DFT (PBE) gives orthorhombic AlN3W2 (#71) a density of states within about 0.2 eV of the Fermi level of 0.259 states/eV per atom.
DFT-LDA predicts that cubic Nb (#225) has a density of states within about 0.2 eV of the Fermi level of 1.502 states/eV per atom and a mean Fermi velocity of 5.082 10⁵ m/s.
DFT (PBE) gives Te (C2/m) (remark: doubtful: the k-mesh, or the interpolation on it, may be too coarse) a density of states within about 0.2 eV of the Fermi level of 0.295 states/eV per atom.
DFT-LDA predicts that CrB-type NiZr has a density of states within about 0.2 eV of the Fermi level of 0.709 states/eV per atom and a mean Fermi velocity of 3.207 10⁵ m/s.
r²SCAN+rVV10 predicts that trigonal Al2CuS5Sn (#156) (pressure: 8 GPa) has a density of states within about 0.2 eV of the Fermi level of 0.311 states/eV per atom.
DFT (PBEsol) predicts that hexagonal AgAl (#187) has a density of states within about 0.2 eV of the Fermi level of 0.248 states/eV per atom and a mean Fermi velocity of 10.15 10⁵ m/s.
r2SCAN meta-GGA gives cubic PdPtSi (#216) (cell parameters taken from PtNiSi) a density of states within about 0.2 eV of the Fermi level of 0.395 states/eV per atom and a mean Fermi velocity of 7.074 10⁵ m/s.
revPBE predicts that monoclinic Cu3MgO4 (#8) (pressure: 5 GPa) has a density of states within about 0.2 eV of the Fermi level of 1.010 states/eV per atom.